First-principles data

| Formula | Symmetry | System | Functional | Result |
|---|---|---|---|---|
| YAuAl3 | I4mm | (112) surface, ending in Al over YAl2 | r²SCAN | electron work function 4.17 eV |
| ordered Ga0.5Al1.5O3 | P-1 | H_i, defect formation energy minimized over growth conditions | r²SCAN with HSE06 band edges | formation energy with the Fermi level at midgap 1.03 eV |